According to DFT (r2SCAN), a neutral Y vacancy in YMgPd in P6̄2m, no. 189 (Y-rich) (remark: ends as Mg on Y's site beside a vacancy of Mg) has a formation energy of 2.15 eV.
At the DFT (r2SCAN) level, Cu₂FeSn₃S₈ in R3̄m, no. 166 shows a field gradient Vzz (Cu) of 0.43 ×10²¹ V/m², a field gradient's asymmetry (Cu) of 0.80, a quadrupole coupling size (Cu) of 2.31 MHz, a highest NQR line (Cu) of 1.27 MHz, a field gradient Vzz (Fe) of 16.1 ×10²¹ V/m² and a field gradient's asymmetry (Fe) of 0.15.